DFT results

We ran r²SCAN+U on Pu$_7$AsCl$_{12}$ [R-3] and found that its field gradient Vzz (As) is 0.81 ×10²¹ V/m², its field gradient's asymmetry (As) is 0.00, its quadrupole coupling size (As) is 6.09 MHz and its highest NQR line (As) is 3.05 MHz.

We ran DFT (r2SCAN) on rhombohedral barium cerate [R-3c] and found that its field gradient Vzz (Ba) is 8.85 ×10²¹ V/m², its field gradient's asymmetry (Ba) is 0.00, its quadrupole coupling size (Ba) is 50.5 MHz, its highest NQR line (Ba) is 25.3 MHz, its field gradient Vzz (Ce) is 6.03 ×10²¹ V/m² and its field gradient's asymmetry (Ce) is 0.00.

We ran r²SCAN+rVV10 on Tl$_2$CaPbI$_6$ [R3] and found that its field gradient Vzz (Ca) is 0.24 ×10²¹ V/m², its field gradient's asymmetry (Ca) is 0.00, its quadrupole coupling size (Ca) is 0.238 MHz, its highest NQR line (Ca) is 0.051 MHz, its field gradient Vzz (Pb) is 1.52 ×10²¹ V/m² and its field gradient's asymmetry (Pb) is 0.00.

We ran DFT (r2SCAN) on Cu$_4$InAl [F-43m] and found that its field gradient Vzz (Cu) is -7.15 ×10²¹ V/m², its field gradient's asymmetry (Cu) is 0.00, its quadrupole coupling size (Cu) is 38.0 MHz, its highest NQR line (Cu) is 19.0 MHz, its field gradient Vzz (In) is 0.00 ×10²¹ V/m² and its field gradient Vzz (Al) is 0.00 ×10²¹ V/m².

When CsAgPtF$_6$ [P312] is calculated with DFT (r2SCAN), the field gradient Vzz (F) is 20.4 ×10²¹ V/m² and the field gradient's asymmetry (F) is 0.20.

When SrRuO$_3$ (SRO) [P6$_3$mc] is calculated with DFT (r2SCAN), the field gradient Vzz (Sr) is 2.05 ×10²¹ V/m², the field gradient's asymmetry (Sr) is 0.00, the quadrupole coupling size (Sr) is 15.1 MHz, the highest NQR line (Sr) is 2.52 MHz, the field gradient Vzz (Ru) is 10.3 ×10²¹ V/m² and the field gradient's asymmetry (Ru) is 0.00.

When pyrochlore scandium pyrogermanate is calculated with DFT (r2SCAN), the field gradient Vzz (Sc) is -4.80 ×10²¹ V/m², the field gradient's asymmetry (Sc) is 0.00, the quadrupole coupling size (Sc) is 25.5 MHz, the highest NQR line (Sc) is 5.47 MHz, the field gradient Vzz (Ge) is 2.93 ×10²¹ V/m² and the field gradient's asymmetry (Ge) is 0.00.

We ran DFT (r2SCAN) on CaNiIn [Pnma] and found that its field gradient Vzz (Ca) is 1.36 ×10²¹ V/m², its field gradient's asymmetry (Ca) is 0.10, its quadrupole coupling size (Ca) is 1.35 MHz, its highest NQR line (Ca) is 0.288 MHz, its field gradient Vzz (Ni) is 1.53 ×10²¹ V/m² and its field gradient's asymmetry (Ni) is 0.41.